WNbS2TeSe (space group Pm, #6) was studied in OFR2 (remark: doubtful: it includes the strain energy of another functional's geometry), where its mixing energy relative to WNbS2Se2 and WNbS2Te2 in the R3m structure equals -4.630 meV atom⁻¹. W2Nb2S4TeSe3 (space group Pm, #6) was studied in LAK (remark: doubtful: it includes the strain energy of another functional's geometry), where its mixing energy relative to WNbS2Se2 and WNbS2Te2 in the R3m structure equals 1.863 meV atom⁻¹.